| crystal | symmetry | case | theory | theoretical electronic band gap [eV] |
|---|---|---|---|---|
| IrNi₂Si₄ | R3̄m, rhombohedral | - | hybrid DFT (HSE06) | 0.00 |
| Ta2Fe3Ni | R-3m | spins 120° order | DFT (LDA) | 0.00 |